First-principles data

## tetragonal BaTiO3 (001) (space group P4mm) grown on SrO-terminated SrRuO3(001) and capped by SrO-terminated SrVO3(001), in short circuit, 17 cation planes thick, ending in TiO2, cubic perovskite SrRuO3 and cubic perovskite SrVO3 strained to fit the film, abrupt single-domain model, polarized away from the top interface, reached by spontaneous reversal from the opposite polarity, at the interface that the polarization points away from
r2SCAN+rVV10 results
remark: not checked against measurements
number of contacts per unit area between film Ti and electrode O atoms: 6.4 per nm²
shortest Ti(film)–O(electrode) distance: 2.05 Å
mean contact distance between the film's titanium and the electrode's oxygen atoms: 2.05 Å
number of contacts per unit area between film O and electrode Sr atoms: 25.4 per nm²
shortest O(film)–Sr(electrode) distance: 2.68 Å
mean contact distance between the film's oxygen and the electrode's strontium atoms: 2.68 Å